| compound | method | remark | result |
|---|---|---|---|
| cubic TiN(100)/orthorhombic Li₂PdO₂(001) | r2SCAN+rVV10 | this method failed a lab check: work of separation | work of separation (WoS) 1.50 J/m² |
| Tl(0001) on GeO2(0001) (quartz structure) | r2SCAN+rVV10 | this method failed a lab check: a work of adhesion's change between two substrates | interfacial cleavage energy 0.350 J/m²; work of adhesion (capped at twice the metal surface energy) 0.352 J/m²; contact angle 104 ° |
| α-BaCu₂S₂(001)/rhombohedral AlF₃(0001) | r2SCAN+rVV10 | - | work of separation (WoS) 1.01 J/m²; shortest nearest-neighbour distance across the interface 2.24 Å; dipole potential step across the interface -3.25 eV |
| cubic RbMnF₃(111)/6H SiC(0001)B | r2SCAN+rVV10 | - | work of separation (WoS) 2.22 J/m²; shortest nearest-neighbour distance across the interface 1.86 Å; dipole potential step across the interface -0.461 eV |
| tetragonal CuGaTe₂(110)/trigonal SiO₂(011̄1) | r2SCAN+rVV10 | - | work of separation (WoS) 0.146 J/m²; shortest nearest-neighbour distance across the interface 1.82 Å; dipole potential step across the interface -0.685 eV |
| α-Al(110)/L12 NbRh₃(110), coincidence cell 3 | r2SCAN+rVV10 | - | work of separation (WoS) 5.89 J/m²; shortest nearest-neighbour distance across the interface 2.50 Å; V_CPD -0.358 eV |
| trigonal Te(101̄0)/rhombohedral RbTbS₂(101̄4) | r2SCAN+rVV10 | - | work of separation (WoS) 0.356 J/m²; shortest nearest-neighbour distance across the interface 2.83 Å; dipole potential step across the interface 0.688 eV |
| fcc Au(111)/rhombohedral B₆As(0001) | r2SCAN+rVV10 | this method failed a lab check: work of separation | work of separation (WoS) 2.78 J/m² |
| cubic LaSb(100)/monoclinic Nb₂Se₃(101̄) | r2SCAN+rVV10 | - | work of separation (WoS) 0.656 J/m²; shortest nearest-neighbour distance across the interface 3.08 Å; V_CPD -1.04 eV |
| wurtz-stannite Cu₂MgSiS₄(010)/tetragonal ZrO₂(101), coincidence cell 2 | r2SCAN+rVV10 | - | work of separation (WoS) 0.760 J/m²; shortest nearest-neighbour distance across the interface 2.02 Å; dipole potential step across the interface 0.637 eV |
| monoclinic V₂O₅(001)/tetragonal ZrO₂(101) | r2SCAN+rVV10 | - | work of separation (WoS) 0.526 J/m²; shortest nearest-neighbour distance across the interface 2.30 Å; dipole potential step across the interface 0.0956 eV |
| orthorhombic ThS₂(011)/cubic HfO₂(110) | r2SCAN+rVV10 | - | work of separation (WoS) 1.44 J/m²; shortest nearest-neighbour distance across the interface 2.21 Å; dipole potential step across the interface 2.31 eV |
| hexagonal La(0001)/orthorhombic W₂C(111) | r2SCAN+rVV10 | - | work of separation (WoS) 3.45 J/m²; shortest nearest-neighbour distance across the interface 2.54 Å; V_CPD -1.06 eV |
| hexagonal BeO(101̄0)/cubic SrSe(100) | r2SCAN+rVV10 | - | work of separation (WoS) 1.14 J/m²; shortest nearest-neighbour distance across the interface 2.43 Å; dipole potential step across the interface 0.911 eV |
| rhombohedral RbDyO₂(101̄1)/tetragonal AgInS₂(110), coincidence cell 2 | r2SCAN+rVV10 | - | work of separation (WoS) 0.722 J/m²; shortest nearest-neighbour distance across the interface 2.04 Å; dipole potential step across the interface -2.86 eV |
| fcc Cu(111)/hexagonal Si₃N₄(0001) | r2SCAN+rVV10 | this method failed a lab check: work of separation | work of separation (WoS) 2.24 J/m² |
| cubic NaCl(100)/cubic Rb₃AuO(100) | r2SCAN+rVV10 | - | work of separation (WoS) 0.339 J/m²; shortest nearest-neighbour distance across the interface 2.24 Å; dipole potential step across the interface 1.29 eV |
| orthorhombic LiC(101)/cubic NaCl(100) | r2SCAN+rVV10 | - | work of separation (WoS) 0.421 J/m²; shortest nearest-neighbour distance across the interface 2.39 Å; dipole potential step across the interface 0.228 eV |
| I4/m Ga2Te5(121) on C2/m Ga2O3(100) | r2SCAN+rVV10 | - | work of separation (WoS) 0.419 J/m²; shortest nearest-neighbour distance across the interface 2.03 Å; dipole potential step across the interface 0.325 eV |
| P63/mmc InGaO3(0001) on Pnma LaInO3(110) | r2SCAN+rVV10 | - | work of separation (WoS) 2.31 J/m²; shortest nearest-neighbour distance across the interface 1.80 Å; dipole potential step across the interface -0.332 eV |
| cubic TiC(100)/bcc Mo(100) | r2SCAN+rVV10 | - | work of separation (WoS) 5.41 J/m²; shortest nearest-neighbour distance across the interface 2.05 Å; V_CPD 0.713 eV |
| fcc Pd(111)/β-Ta₂N(112̄1̄) | r2SCAN+rVV10 | - | work of separation (WoS) 4.57 J/m²; shortest nearest-neighbour distance across the interface 2.45 Å; V_CPD 1.04 eV |
| zinc-blende BeTe(110)/sulvanite-type Cu₃VSe₄(110) | r2SCAN+rVV10 | - | work of separation (WoS) 0.700 J/m²; shortest nearest-neighbour distance across the interface 2.32 Å; dipole potential step across the interface 0.399 eV |
| C49 ZrSi₂(010)/trigonal InSiTe₃(0001) | r2SCAN+rVV10 | this method failed a lab check: work of separation | work of separation (WoS) 1.38 J/m² |
| orthorhombic Gd₃GaO₆(110)/rhombohedral RbErS₂(0001) | r2SCAN+rVV10 | - | work of separation (WoS) 0.572 J/m²; shortest nearest-neighbour distance across the interface 2.69 Å; dipole potential step across the interface 1.08 eV |
| rhombohedral Bi₂Se₃(0001)/β-PbF₂(111) | r2SCAN+rVV10 | - | work of separation (WoS) 0.358 J/m²; shortest nearest-neighbour distance across the interface 3.38 Å; dipole potential step across the interface -0.186 eV |
| Pca21 HfO2(110) on Fm-3m Cs2PbCl6(110) | r2SCAN+rVV10 | - | work of separation (WoS) 0.688 J/m²; shortest nearest-neighbour distance across the interface 2.48 Å; dipole potential step across the interface -0.497 eV |
| face-centered cubic Ag(111)/orthorhombic MgTi₂O₅(001) | r2SCAN+rVV10 | this method failed a lab check: work of separation | work of separation (WoS) 0.687 J/m² |
| Cmcm Pd3Te2(010) on F-43m YNiBi(110) | r2SCAN+rVV10 | this method failed a lab check: work of separation | work of separation (WoS) 1.95 J/m² |
| P-62m Pd2Si(0001) on R-3 Y6WO12(11-20) | r2SCAN+rVV10 | this method failed a lab check: work of separation | work of separation (WoS) 1.21 J/m² |
| cubic LiBr(110)/orthorhombic InOF(100) | r2SCAN+rVV10 | - | work of separation (WoS) 0.967 J/m²; shortest nearest-neighbour distance across the interface 1.85 Å; dipole potential step across the interface -0.377 eV |
| Ga-ended Ti₂GaC(0001)–Ta(110) interface | r2SCAN+rVV10 | - | interfacial cleavage energy 4.28 J/m²; work of adhesion (capped at twice the metal surface energy) 4.28 J/m²; contact angle 60.2 °; interlayer distance at the interface 2.22 Å |